rhombohedral TiBi2CaO6 (space group R3), Hf incorporated on the Bi sublattice (3-fold site), 1 in 6 | DFT (r2SCAN) | net spin magnetization integrated over the cell 1 μ_B | highest spin moment of any atom 0.394 μ_B
hexagonal Al2O3 (space group P6_3/mmc), neutral Al-site vacancy (5-fold site), 40-atom cell | DFT-PBEsol | net spin magnetization integrated over the cell 3 μ_B | highest spin moment of any atom 0.423 μ_B
tetragonal Al2InYN4 (space group I-4), neutral In-site vacancy, 40-atom cell | r2SCAN+SOC | net spin magnetization integrated over the cell 3 μ_B | highest spin moment of any atom 0.430 μ_B | maximum absolute local orbital moment 0.000 μ_B
orthorhombic Al2Ga3B3P8 (space group P222), Ge incorporated on the Ga sublattice (site 2 of 2), 1 in 6 | hybrid DFT (HSE06) (remark: doubtful) | net spin magnetization integrated over the cell 0.000 μ_B | highest spin moment of any atom 0.000 μ_B
tetragonal Cu2SrO2 (space group I4_1/amd), P incorporated on the O sublattice, 1 in 20 | DFT (r2SCAN) | net spin magnetization integrated over the cell 1 μ_B | highest spin moment of any atom 0.185 μ_B
Ba2YInSe5 (space group P21), As substituting for Se (next to 1 Y), 1 in 20 | DFT (r2SCAN) | net spin magnetization integrated over the cell 1 μ_B | highest spin moment of any atom 0.485 μ_B
Sr6SiSn2 (space group P31m), neutral Sn vacancy, 27-atom cell | mBEEF | net spin magnetization integrated over the cell 2 μ_B | highest spin moment of any atom 0.052 μ_B
AgCuAsO4 (space group I-4), Cd substituting for Ag, 1 in 4 | DFT-PBEsol | net spin magnetization integrated over the cell 2.934 μ_B | highest spin moment of any atom 0.440 μ_B
trigonal SnCu2BaS4 (space group P3_121), Br incorporated on the S sublattice (site 1 of 2), 1 in 12 | DFT (r2SCAN) | net spin magnetization integrated over the cell 0.966 μ_B | highest spin moment of any atom 0.134 μ_B
orthorhombic La2CN3Cl (space group Cmmm), S incorporated on the Cl sublattice, 1 in 4 | N12 (remark: doubtful) | net spin magnetization integrated over the cell 0.333 μ_B | highest spin moment of any atom 0.063 μ_B
Y3Sc2InN6 (space group P-3m1), neutral Y vacancy (site 1 of 2), 48-atom cell | r2SCAN+D3(BJ)-ATM (remark: doubtful: the moment doesn't fit the electron count, so bands are partly filled on this k-mesh) | net spin magnetization integrated over the cell 2.335 μ_B | highest spin moment of any atom 0.351 μ_B
trigonal Mg2CaS3 (space group P-3m1), neutral interstitial Cu, 24-atom cell | r2SCAN+D3(BJ) (remark: doubtful) | net spin magnetization integrated over the cell 0.431 μ_B | highest spin moment of any atom 0.047 μ_B